First-principles data

| crystal | symmetry | system | method | remark | result | observed |
|---|---|---|---|---|---|---|
| Ta₆Ni₇(101̄1) slab | #166 | 8.2 Å thin film | MACE-MPA-0 (machine-learned potential) | - | E_surf 2.7 J/m² | - |
| ScFeGe | #139 | Si replacing Ge, substituted fraction x = 1/10 | GGA-PBEsol | - | cell parameter a 3.871 Å; c 12.48 Å; ⟨d⟩ from the doped site to its 4 NNs 2.343 Å; atomic volume change ΔΩ/Ω0 -0.285 % | - |
| Cu₂CdGeSSe₃(010) slab | #8 | 4.0 Å thin film | BEEF-vdW | - | ionization potential (IP) 5.8 eV | - |
| Zn2GeO4 | R-3 | - | r²SCAN | - | cell parameter a 14.25 Å; c 9.515 Å; ρ 4.777 g/cc; nearest-neighbor distance averaged over all atoms 1.807 Å; mean nearest-neighbour (NN) distance of zinc for a coordination number of 4 1.951 Å | a = 14.19, c = 9.46 Å (R-3), density 4.82 g/cm³ (hexagonal) |
| Rh | Fm-3m | V substituting for Rh, 6.25% V | vdW-DF3-opt2 | - | electronic density of states near the Fermi level (within about 0.4 eV) 1.286 states/eV per atom | - |
| BaAgCuSeS | C2/m | - | HSE06 | - | average distance from Se to the nearest atom 2.288 Å; average distance from S to the nearest atom 2.182 Å | - |
| Na3SbO4 | P4122 | - | HISS | doubtful | hole conductivity effective mass (directional harmonic mean) 7.731 m_0 | - |
| 2H-InAs | - | Ta replacing In, 4.17% Ta doping | r²SCAN | - | cell parameter a 4.308 Å; c 7.085 Å; ⟨d⟩ from the doped site to its 4 NNs 2.539 Å; atomic volume change ΔΩ/Ω0 -0.059 % | - |
| Ba₂Sr₂P₂O | #139 | - | LDA | - | formation energy per atom -1.7 eV/atom | - |
| Ga₈NP₇ | #146 | neutral Ga vacancy (site 4 of 4), vs. pure elements, 32 atoms/cell | HSE06 | doubtful: it includes the strain energy of another functional's geometry | E_form 4.8 eV | - |
| PdCuSn₄ | #69 | neutral Sn vacancy, simulation box of 24 atoms | r²SCAN | - | electronic density of states near the Fermi level (within about 0.4 eV) 0.405 states/eV per atom | - |
| Sc2SbTe | P63/mmc | (11-20) surface, 10.2 Å film | GGA-PBEsol | - | computed band gap 0.0 eV | - |